DFT results

compound  space group  system  theory  remark  result
bare (111)-oriented copper surface  -  ordered monolayer of the phosphonic acid C4H11O3P (R-PO(OH)2 → RPO3H* + ½ H2, R = butyl), surface density 3.64 molecules per nm², 1 in each cell  BEEF-vdW on rev-vdW-DF2 geometries  not checked against measurements  average reaction energy per adsorbate (uncoated surface and gas as reference, negative = favourable) -1.04 eV; bare-substrate work function 4.99 eV
TiN(111), with a full layer of F in the places of the next N  -  -  PBEsol ΔSCF on r2SCAN+rVV10 geometries  its lab check passed, but had no case like this; an idealized termination; its calibration, in a metal, may not carry over  binding energy of titanium 2p3/2 core electrons in the bulk interior, relative to the Fermi energy and calibrated to one measured line 454.76 eV
amorphous InGaZnO₄ with a surface OH concentration of 6.9 × 10¹⁴ cm⁻²  -  etch step *In + *OH + HF(g) + HF(g) → *In-F + HF(g) + H2O(g) (HF turning OH into H2O, with a second HF as the proton's relay, with its F going to In), 1.16 nm² surface cell  r2SCAN+rVV10  one patch of a glass that a learned potential made; the surface is metastable, as it has a lower form  new indium–fluorine bond length in the product 2.02 angstrom
cubic In₂O₃  -  Mg replacing In complexed with a missing In atom (MgIn–VIn), ground-state configuration along the migration path  HSE06  the pair may not be bound; a rival form or path lies close; not checked against measurements  lowest of the three principal elastic dipole components, charge -4, Fermi level pinned to the VBM (positive = lattice dilation) 7.0 eV; intermediate principal component of the defect elastic dipole in charge state -4, Fermi energy at the valence-band maximum, positive for a defect that expands the host 7.9 eV; maximum principal elastic dipole, charge -4, EF − E_VBM = 0 (positive for expansion) 13.4 eV
Mo₆SbS₈  #148  cell and coordinates from the r²SCAN meta-GGA  r2SCAN with spin–orbit coupling + Boltzmann transport with a constant relaxation time  the same calculation in r2SCAN missed its lab check on Hall coefficients for a constant mean free path; a component's sign depends on the scattering that is assumed; so anisotropic that a polycrystal's value can lie far from the mean  ordinary RH (B ∥ a, B → 0, 295 K) -1.31 ×10⁻¹⁰ m³/C; ordinary Hall resistivity per unit field ρH/B at 295 K for weak B along c (negative for electron-like conduction) -2.65 ×10⁻¹⁰ m³/C; orientationally averaged weak-field ordinary Hall coefficient at 295 K -1.75 ×10⁻¹⁰ m³/C
pristine α-MoO₃(010)  -  ligand transfer O* + SiF4 → O-SiF3* + F*, which hands F to a top Mo atom (originally bonded to 6 O), 1.29 nm² surface cell  transition-state theory on HSE06-D3(BJ)//r2SCAN+rVV10  not checked against measurements; a lower path may exist; the slab may be too thin  log10 of the rate per vacant site in s⁻¹ for barrier crossing from the gas phase, 1 Torr and 150 °C -13.6; log10 of the rate per vacant site in s⁻¹ for barrier crossing from the gas phase, 1 Torr and 250 °C -10.8; log10 of the rate per vacant site in s⁻¹ for barrier crossing from the gas phase, 1 Torr and 350 °C -8.9; log10 of the rate coefficient in s⁻¹ for crossing the activation barrier from the adsorbed state, 150 °C -5.5; log10 of the rate coefficient in s⁻¹ for crossing the activation barrier from the adsorbed state, 250 °C -2.3; log10 of the rate coefficient in s⁻¹ for crossing the activation barrier from the adsorbed state, 350 °C -0.2
ferroelectric LiTaO3  R3c  In on Li's site  r²SCAN  -  unpaired-spin count for q = +2 0.0; unpaired-spin count for q = +1 1; unpaired-spin count for q = 0 0.0
one Au atom on free-standing monolayer 1H-MoS2 with two S vacancies, one in each face and as close as they can be, at 2% biaxial tension  -  -  r2SCAN+rVV10  not checked against measurements; the top is a crossing of two electronic states; leaving the opening costs more  ΔE‡ for passage through the sheet, relative to the landing site 2.12 eV
β-Si3N4  P63/m  vacancy of N next to a vacancy of Si, in its lowest form at each charge  r²SCAN  not checked against measurements  lowest of the three principal elastic dipole components, charge -1, Fermi level pinned to the VBM (positive = lattice dilation) -23.3 eV; intermediate principal component of the defect elastic dipole in charge state -1, Fermi energy at the valence-band maximum, positive for a defect that expands the host -6.9 eV; maximum principal elastic dipole, charge -1, EF − E_VBM = 0 (positive for expansion) -4.2 eV
Ru (0001), bare  -  reaction RuO4 → RuO3* + O*, 1.01 nm² slab cell, gas phase at 10 Pa  transition-state theory on optB88-vdW//r2SCAN+rVV10  r2SCAN+rVV10 missed its lab check on sticking probabilities; a higher saddle may lie on the way; a lower, reacted state exists; other bonds change too; the path was followed in a higher electronic state  lg of the reactive collision probability at the surface at 250 °C 0.0
amorphous Ga2O3  -  Ga atom (neighbours O at 1.84, 1.84 and 1.85 Å; nearest metal Ga at 3.03 Å; 1.67 Å from the defect) with the most spin in its sphere at an O vacancy (charge +1; the missing O was bonded to 3 Ga; nearest metals Ga at 1.7 Å, Ga at 1.9 Å, Ga at 2.1 Å, Ga at 3.0 Å and Ga at 3.5 Å)  LAK on r2SCAN geometries  not checked against measurements; a learned potential made the glass; the isotropic part lacks core polarization; this form is never the stable one in HSE06  ⁶⁹Ga Fermi-contact hyperfine constant 1723 MHz; smallest-magnitude ⁶⁹Ga A-tensor principal value 1656 MHz; ⁶⁹Ga hyperfine tensor eigenvalue of second-largest magnitude 1659 MHz; largest-magnitude principal value of the ⁶⁹Ga hyperfine tensor 1854 MHz
10-cation-layer free-standing (110) slab of NaCl-type MgO (Fm-3m)  -  2×2 supercell, 1 NH₃ adsorbed on each surface per 50 Å² cell  r2SCAN+rVV10  not checked against measurements; sensitive to the arrangement of H  absolute value of the vacuum-level discontinuity across the film 0.00 eV; Δ(E_vac − E_VBM) relative to the bare film (bulk VBM, mean of the two faces) -0.05 eV
methylated amorphous SiO2 (a model of SiOCH), with 2.8 Si-CH3 and 1.4 OH per nm², carrying the product of O-H* + RuCpEt(CO)2 → O-RuEt(CO)2* + CpH  -  reaction RuEt(CO)2* + H2 → RuH(CO)2* + C2H6, 1.45 nm² slab cell, gas phase at 10 Pa  transition-state theory on r2SCAN+rVV10  not checked against measurements; one patch of a glass that a learned potential made; the slab may have a lower form  decadic logarithm of the reverse reaction rate constant, k in s⁻¹, at 250 °C 3.7; lg of the reactive collision probability at the surface at 250 °C -3.7
gas-phase reaction Ga(AsH₃)⁻ → Ga⁻ + AsH₃  -  -  ωB97M-V//ωB97X-D3(BJ)  not checked against measurements; an atom's spin-orbit lowering may be too small  ΔE_diss(0 K) 0.21 eV
bare Mo(110)  -  reaction Mo(NMe2)4 → Mo(NMe2)3* + NMe2* (Mo(NMe2)4 = tetrakis(dimethylamido)molybdenum), 1.12 nm² cell  r2SCAN+rVV10  not checked against measurements; other bonds change too  reaction energy from the separated reactants to the adsorbed products -5.16 eV
gas-phase dissociation AlMe3(C2H4)⁺ → AlMe3⁺ + C2H4  -  -  ωB97M-V//ωB97X-D3(BJ)  not checked against measurements  ΔE_diss(0 K) 0.86 eV
the reaction cyclo[C(CH2CH3)(SiH)CHCHCHCH]* → cyclo[C(CH2CH3)(Si)CHCHCHCH]* + H* on Si-terminated NiSi2(111)  -  -  optB88-vdW//rev-vdW-DF2  not checked against measurements  energy of reaction with all species adsorbed separately 0.11 eV
an O vacancy in amorphous In-Zn oxide (In:Zn = 2:1)  -  mean over samples, Fermi level at the conduction band minimum, against ½O2  HSE06  a learned potential made the glass; not checked against measurements  lowest defect formation energy over all sites, charge state +2 1.22 eV; lowest defect formation energy over all sites, charge state 0 2.30 eV
hydroxylated anatase-phase TiO₂(001) at a terminal OH density of 4.7 nm⁻²  -  etch step *Ti + *OH + HF(g) + HF(g) → *Ti-F + HF(g) + H2O(g) (HF turning OH into H2O, with a second HF as the proton's relay), 1.28 nm² surface cell  rev-vdW-DF2//r2SCAN+rVV10  not checked against measurements  activation barrier relative to the adsorbed state 0.43 eV; TS energy relative to separated reactants -0.77 eV
m-HfO₂  -  Al replacing Hf complexed with N replacing O (AlHf–NO), energetically preferred configuration in each charge state  DD-r2SCAN  not checked against measurements  lowest of the three principal elastic dipole components, charge +2, Fermi level pinned to the VBM (positive = lattice dilation) -8.4 eV; intermediate principal component of the defect elastic dipole in charge state +2, Fermi energy at the valence-band maximum, positive for a defect that expands the host 0.7 eV; maximum principal elastic dipole, charge +2, EF − E_VBM = 0 (positive for expansion) 3.1 eV
monoclinic ZrO₂  #14  As replacing Zr (AsZr), charge -2, spin 1/2, about C1 symmetry, nucleus: O with 3 Zr at 2.05 to 2.16 Å, 2.91 Å from the atom with the most spin  HSE06  this charge is never the stable one  ¹⁷O isotropic hyperfine coupling constant -11.5 MHz; anisotropic ¹⁷O hyperfine coupling constant b (A∥ = a + 2b) -1.15 MHz; ¹⁷O quadrupolar coupling constant CQ -0.85 MHz; EFG asymmetry (Vxx − Vyy)/Vzz 0.81; net spin within the atom's Voronoi cell 0.014 electrons; s-orbital spin population in the atom's PAW sphere 0.001 electrons
W (110), bare  -  reaction HfCp2Cl2 → HfC10H8Cl* + H* + H* + Cl* (in which further bonds part too; HfCp2Cl2 = dichlorobis(cyclopentadienyl)hafnium), 1.13 nm² slab cell, gas phase at 10 Pa  transition-state theory on r2SCAN+rVV10  this method missed its lab check on sticking probabilities; other bonds change too; the adsorbed molecule has a nearly broken bond; the saddle covers only part of the step; the saddle may be that of another motion; with estimated vibrations  Arrhenius Ea of the reaction from the adsorbed state at 250 °C 0.06 eV; log10 of the pre-exponential factor for the reaction from the adsorbed state in s⁻¹ at 250 °C 13.1; base-10 logarithm of the unimolecular rate constant from the adsorbed state in s⁻¹ at 250 °C 12.6
monolayer GeSe in the SnS structure  -  biaxial strain ε = -2%, zero polar displacement, lattice fixed to that of the polar phase  HSE06 on r2SCAN+rVV10 geometries  not checked against measurements  relative energy (polar phase set to zero) 428.76 meV per 4-atom cell
gaseous GeCl3(OSiH3)  -  -  PBE0-D3(BJ)  -  d_Ge-Cl (central atom-ligand bond) 2.116 angstrom; d_Ge-O (central atom-ligand bond) 1.728 angstrom; intrinsic atomic orbital (IAO) charge of the central Ge atom 1.21 e; q_Bader(Ge), central atom 2.15 e